Calculated properties

compound	symmetry	case	method	remark	result
copper(II) tantalate	#2	Ta-site Hf, sublattice concentration 1/8	PBEsol+DMFT	not the ground state	largest long-lived d-shell local moment in the paramagnetic state 0.849 μB; largest unscreened (instantaneous) d-shell local moment 0.944 μB
BaRu2AsP	I4mm	Ge substituting for As, 1 in 5	PBEsol+DMFT	-	largest long-lived d-shell local moment in the paramagnetic state 0.061 μB; largest unscreened (instantaneous) d-shell local moment 1.449 μB
Mo2VReTe8	Imm2	neutral Mo interstitial, 24-atom cell	PBEsol+DMFT	-	largest long-lived d-shell local moment in the paramagnetic state 0.978 μB; largest unscreened (instantaneous) d-shell local moment 2.091 μB
L12 CrPt3	#221	Cr-site Re, sublattice concentration 1/8	PBEsol+DMFT	-	largest long-lived d-shell local moment in the paramagnetic state 3.712 μB; largest unscreened (instantaneous) d-shell local moment 3.913 μB
Mo3VSe4Te4	#156	-	PBEsol+DMFT	-	largest long-lived d-shell local moment in the paramagnetic state 0.701 μB; largest unscreened (instantaneous) d-shell local moment 1.947 μB
NiAl8	#139	Al-site Si (next to 11 Al and 1 Ni), sublattice concentration 1/24	PBEsol+DMFT	-	largest long-lived d-shell local moment in the paramagnetic state 0.031 μB; largest unscreened (instantaneous) d-shell local moment 0.987 μB
Rh4NiZnIn2	#123	-	PBEsol+DMFT	-	largest long-lived d-shell local moment in the paramagnetic state 0.774 μB; largest unscreened (instantaneous) d-shell local moment 1.151 μB
Ti5CuSb2	#140	Ti-site Hf (6-fold site), 10% Hf substitution	PBEsol+DMFT	-	largest long-lived d-shell local moment in the paramagnetic state 0.311 μB; largest unscreened (instantaneous) d-shell local moment 1.704 μB
Hf3VCN3	Amm2	-	PBEsol+DMFT	-	largest long-lived d-shell local moment in the paramagnetic state 1.123 μB; largest unscreened (instantaneous) d-shell local moment 2.056 μB
SrFeO2Cl(110) surface	#12	film thickness 10.8 Å	PBEsol+DMFT	not the ground state	largest long-lived d-shell local moment in the paramagnetic state 4.708 μB; largest unscreened (instantaneous) d-shell local moment 4.734 μB
cubic perovskite BaNbO3	Pm-3m	Rb substituting for Ba, 1 in 8	PBEsol+DMFT	-	largest long-lived d-shell local moment in the paramagnetic state 0.134 μB; largest unscreened (instantaneous) d-shell local moment 1.468 μB
CaMn4Ge6	I-42m	(001) surface, 13.1 Å film	PBEsol+DMFT	-	largest long-lived d-shell local moment in the paramagnetic state 2.219 μB; largest unscreened (instantaneous) d-shell local moment 2.780 μB
dinickel germanide	#194	Ge-site Mn, 16.7% Mn substitution	PBEsol+DMFT	-	largest long-lived d-shell local moment in the paramagnetic state 3.718 μB; largest unscreened (instantaneous) d-shell local moment 3.846 μB
Fe5CoGe6	#10	Ge-site Si (next to 2 Co and 4 Fe), sublattice concentration 1/12	PBEsol+DMFT	-	largest long-lived d-shell local moment in the paramagnetic state 1.233 μB; largest unscreened (instantaneous) d-shell local moment 2.013 μB
VCrIrSi	F-43m	(110) surface, 6.2 Å film	PBEsol+DMFT	-	largest long-lived d-shell local moment in the paramagnetic state 2.956 μB; largest unscreened (instantaneous) d-shell local moment 3.358 μB
Sc3Co2In4	#174	-	PBEsol+DMFT	-	largest long-lived d-shell local moment in the paramagnetic state 0.488 μB; largest unscreened (instantaneous) d-shell local moment 1.444 μB
HfTiPt2Se6Te2	#1	-	PBEsol+DMFT	-	largest long-lived d-shell local moment in the paramagnetic state 0.041 μB; largest unscreened (instantaneous) d-shell local moment 1.511 μB; mass enhancement factor 1.020
Sr2La2CoTe2O12	#148	-	PBEsol+DMFT	-	largest long-lived d-shell local moment in the paramagnetic state 2.855 μB; largest unscreened (instantaneous) d-shell local moment 2.884 μB
YTiSi2O7	C2	H substituting for O (site 2 of 4), 7.14% H	PBEsol+DMFT	-	largest long-lived d-shell local moment in the paramagnetic state 1.888 μB; largest unscreened (instantaneous) d-shell local moment 2.041 μB
Ti2V2C3(001) surface	#12	film thickness 9.9 Å	PBEsol+DMFT	-	largest long-lived d-shell local moment in the paramagnetic state 0.424 μB; largest unscreened (instantaneous) d-shell local moment 1.822 μB; mass enhancement factor 1.245
DyY3Ni2Ge6	#191	-	PBEsol+DMFT	-	largest long-lived d-shell local moment in the paramagnetic state 0.031 μB; largest unscreened (instantaneous) d-shell local moment 0.971 μB; mass enhancement factor 1.065
Mg2MnSe3	#8	neutral vacancy on the Mg sublattice, 30-atom supercell	PBEsol+DMFT	not the ground state	largest long-lived d-shell local moment in the paramagnetic state 4.677 μB; largest unscreened (instantaneous) d-shell local moment 4.716 μB
LaRhSi2(100) surface	#11	film thickness 8.8 Å	PBEsol+DMFT	-	largest long-lived d-shell local moment in the paramagnetic state 0.000 μB; largest unscreened (instantaneous) d-shell local moment 1.182 μB; mass enhancement factor 1.020
SrRuPF	P4/nmm	(100) surface, 6.0 Å film	PBEsol+DMFT	-	largest long-lived d-shell local moment in the paramagnetic state 0.167 μB; largest unscreened (instantaneous) d-shell local moment 1.432 μB; mass enhancement factor 1.166
Fe6CoGe	#123	-	PBEsol+DMFT	-	largest long-lived d-shell local moment in the paramagnetic state 2.300 μB; largest unscreened (instantaneous) d-shell local moment 2.592 μB
Ta3NbCo12	Cmmm	neutral Co vacancy (site 4 of 4), 32-atom cell	PBEsol+DMFT	-	largest long-lived d-shell local moment in the paramagnetic state 0.255 μB; largest unscreened (instantaneous) d-shell local moment 1.730 μB
MnFe2Al	#225	-	PBEsol+DMFT	not the ground state	largest long-lived d-shell local moment in the paramagnetic state 2.809 μB; largest unscreened (instantaneous) d-shell local moment 3.152 μB
Fe11Si5	#221	-	PBEsol+DMFT	-	largest long-lived d-shell local moment in the paramagnetic state 2.350 μB; largest unscreened (instantaneous) d-shell local moment 2.612 μB
VPt3S3Se5	Cm	-	PBEsol+DMFT	-	largest long-lived d-shell local moment in the paramagnetic state 1.329 μB; largest unscreened (instantaneous) d-shell local moment 2.131 μB
manganese diboride	#191	Mn-site Ga, sublattice concentration 1/8	PBEsol+DMFT	not the ground state	largest long-lived d-shell local moment in the paramagnetic state 1.786 μB; largest unscreened (instantaneous) d-shell local moment 2.458 μB
NiF4	P-1	O substituting for F (3-fold site), 1 in 28	PBEsol+DMFT	-	largest long-lived d-shell local moment in the paramagnetic state 1.931 μB; largest unscreened (instantaneous) d-shell local moment 1.949 μB
V2NbMoS8	#44	-	PBEsol+DMFT	-	largest long-lived d-shell local moment in the paramagnetic state 0.575 μB; largest unscreened (instantaneous) d-shell local moment 1.837 μB